Computed values

| Formula | Space group | System | Method | Magnetic moment per atom [μB/atom] |
|---|---|---|---|---|
| RhMnZr2 | P4/mmm, #123 | (110)-oriented surface, 9.0 Å thick layer | r2SCAN meta-GGA | 0.59 |
| FeIr2Pt | - | (100) film, about 8 Å thick, with Co for the outermost Fe | DFT-LDA | 0.67 |